{"formula": "HgCaI2", "sg": "R-3m", "case": "under biaxial strain of +4.5% in the (11-20) plane, other dimensions fixed", "xc": "PET-OMat-S (machine-learned potential)", "energy relative to the unstrained cell [meV/atom]": 6.248, "mean in-plane stress, positive in tension [GPa]": 0.407}